First-principles data

InGa2As3 [I-4m2]; PBEsol; cell parameter a 4.096 Å; unit cell dimension c 17.51 Å; D_calc 5.415 g/cc; average nearest-neighbor distance 2.492 Å
ZnPbTe₂ [R3̄m, rhombohedral]; PBE; E_form -0.3 eV/atom
beta-GaS [P63/mmc], +0.8% biaxial strain in the (0001) plane; HSE06@PBE; theoretical band-gap energy 2.2 eV [expt.: unstrained GaS (P63/mmc): band gap 2.5 eV]
AuPd [R3̄m, rhombohedral], ε_biax = +2.4% in the (101̄0) plane; revPBE; theoretical band-gap energy 0.0 eV
Mo₅W₃N₈ [P3̄m1, trigonal], uniaxial strain ∥ [11̄00]: -3%; r²SCAN; DOS near E_F (about ±0.4 eV) 0.346 states/eV per atom; E_strained − E_unstrained 16.77 meV/atom; applied uniaxial stress (σ > 0 for tension) -17.77 GPa
SnSe, sheet, +1.5% biaxial strain in its plane; PBE; E_strained − E_unstrained 4.454 meV/atom; mean in-plane 2D stress (positive = tensile) 0.986 N/m
Mn2Ni4CdSi [R-3m]; optB88-vdW (remark: doubtful: it includes the strain energy of another functional's geometry); E_form -0.1 eV/atom
CaCl2, sheet; PBEsol; m_h* (harmonic average over directions) 3.091 mₑ